{"formula": "hydroxylated (1̄11) surface of monoclinic ZrO₂ with 4.5 bridging OH groups per nm²", "case": "C atom (in C16H41HfN4; bonded to 2 H, N and C; one of 8 alike) of reacted Hf(NEt2)4 (turned into C16H41HfN4 (with H from the slab, on O)), surface concentration Γ = 0.56 nm⁻²", "xc": "r2SCAN ΔSCF on r2SCAN+rVV10 geometries", "remark": "its lab check passed, but had no case like this; other products may be lower", "core-level C 1s binding energy (from the vacuum level of the adsorbate-free surface, calibrated to one measured line) [eV]": 290.30}
{"formula": "TiTaN₂", "sg": "I4₁/amd", "case": "gold diffusing by the vacancy mechanism, ordered-alloy cell, substitutional defect at N as a complex with a N monovacancy", "xc": "RPBE on r2SCAN geometries", "remark": "not checked against measurements", "solute-vacancy binding energy (positive if they attract) [eV]": 0.45}
{"formula": "amorphous In-Zn-O with In:Zn = 1:1", "case": "Zn atom (bonded to 4 O; 3.70 Å from the defect) at an O vacancy (charge 0; the missing O was bonded to 2 In and 2 Zn; nearest metals Zn at 1.7 Å, In at 1.8 Å, In at 2.1 Å, Zn at 2.3 Å and Zn at 3.0 Å)", "xc": "LAK on r2SCAN geometries", "remark": "such values missed their lab check; a learned potential made the glass", "quadrupole coupling C_Q of ⁶⁷Zn [MHz]": 23.8}
{"formula": "reaction SiH3Cl* → SiH2Cl* + H* on Si-terminated PtSi(011) (axes b < a < c) precovered with 3.8 CH3 per nm²", "case": "1.58 nm² of surface per periodic cell", "xc": "harmonic transition-state theory on optB88-vdW//rev-vdW-DF2", "remark": "the same calculation in rev-vdW-DF2 missed its lab check on clean surfaces' barriers", "log10 of the forward rate constant in s⁻¹ (200 °C)": 8.9, "log10 of the forward rate constant in s⁻¹ (300 °C)": 9.3, "log10 of the forward rate constant in s⁻¹ (400 °C)": 9.6, "log10 of the backward rate constant in s⁻¹ (300 °C, per site at unit coverages)": -0.2}